First-principles data

With DFT (r2SCAN), we obtain for AuAg8 (I4/mmm) (ε_biax = +1% in the (001) plane) a lattice strain Δd/d0 of the (001) planes of -1.418 %. With DFT (r2SCAN), we obtain for Mg2Mo4NiRh5 (I4/mmm) (-2% biaxial strain in the (001) plane) a lattice strain Δd/d0 of the (001) planes of 2.015 %. With DFT (r2SCAN), we obtain for stannite Cu2HgSnSe4 (I-42m) (ε_biax = +2% in the (001) plane) a lattice strain Δd/d0 of the (001) planes of -2.756 %. Calculations on ordered BaCoSi0.25Ge0.75 (I4mm) (ε_biax = -1% in the (001) plane) with DFT (r2SCAN) yield a lattice strain Δd/d0 of the (001) planes of 0.844 %. With DFT (r2SCAN), we obtain for Sn2CrTe2F2 (P-4m2) (ε_biax = +4.5% in the (001) plane) (remark: not the ground state) a lattice strain Δd/d0 of the (001) planes of -5.276 %. Calculations on Fe5Ga2Si (I4/mmm) (ε_biax = -1.5% in the (001) plane) with DFT (PBEsol) yield a lattice strain Δd/d0 of the (001) planes of 1.710 %. With DFT (r2SCAN), we obtain for La6Sn3O2 (I4/mmm) (ε_biax = +1.6% in the (001) plane) a lattice strain Δd/d0 of the (001) planes of -1.020 %. Calculations on La5Cd2Sn (I4/mcm) (ε_biax = -2.4% in the (001) plane) with DFT (r2SCAN) yield a lattice strain Δd/d0 of the (001) planes of 3.150 %. Calculations on Rh6CuNiAl4 (I4/mmm) (ε_biax = -1.2% in the (001) plane) with DFT (PBEsol) yield a lattice strain Δd/d0 of the (001) planes of 1.418 %. Calculations on Mg5NiIn (P4/mmm) (ε_biax = +0.75% in the (001) plane) with DFT (r2SCAN) yield a lattice strain Δd/d0 of the (001) planes of -0.800 %. With DFT (r2SCAN), we obtain for PdCu2Al3 (P4/mmm) (ε_biax = -0.8% in the (001) plane) a lattice strain Δd/d0 of the (001) planes of 1.430 %. Calculations on NaGaTe2 (P-4m2) (-0.5% biaxial strain in the (001) plane) with hybrid DFT (HSE06) yield a lattice strain Δd/d0 of the (001) planes of 0.385 %. With DFT (r2SCAN), we obtain for NbAu (P4/mmm) (ε_biax = -1% in the (001) plane) a lattice strain Δd/d0 of the (001) planes of 1.345 %. Calculations on FeCoNi2 (I4/mmm) (ε_biax = +1.2% in the (001) plane) with DFT (r2SCAN) yield a lattice strain Δd/d0 of the (001) planes of -1.165 %. Calculations on BaCuGa3 (I4mm) (+1.6% biaxial strain in the (001) plane) with DFT (r2SCAN) yield a lattice strain Δd/d0 of the (001) planes of -1.643 %. With DFT (r2SCAN), we obtain for Nb8Au (I4/mmm) (+2% biaxial strain in the (001) plane) a lattice strain Δd/d0 of the (001) planes of -2.095 %.